Computed values

MgCd4ZnS6 [P3m1]
functional: vdW-DF2
reciprocal of the direction-averaged inverse hole effective mass: 0.476 m_e

ScYAl2O6 [P-3m1], at p = 10 GPa
functional: PBE
reciprocal of the direction-averaged inverse hole effective mass: 1.166 m_e

Hf2SeSCl4 [P4/mmm]
functional: PBE
remark: doubtful
reciprocal of the direction-averaged inverse hole effective mass: 0.378 m_e

m-HfO2, shear strain of +1.8% between the [100] and [010] directions
functional: PBE
reciprocal of the direction-averaged inverse hole effective mass: 2.442 m_e
strain energy per atom: 1.552 meV/atom
tangential stress: 2.362 GPa

CdF2, 2D form
functional: PBEsol
remark: doubtful
reciprocal of the direction-averaged inverse hole effective mass: 1.861 m_e

Pb2BiNbO6 [Amm2], under biaxial strain of -3% in the (010) plane, other dimensions fixed
functional: PBE
reciprocal of the direction-averaged inverse hole effective mass: 0.768 m_e
strain energy per atom: 11.19 meV/atom
mean in-plane stress (negative in compression): -3.538 GPa

δ-H3AlO3, under biaxial strain of +2% in the (001) plane, other dimensions fixed
functional: LDA
remark: doubtful
reciprocal of the direction-averaged inverse hole effective mass: 4.243 m_e

AuLi2AsO4 [P-42m]
functional: r2SCAN
remark: doubtful
reciprocal of the direction-averaged inverse hole effective mass: 3.572 m_e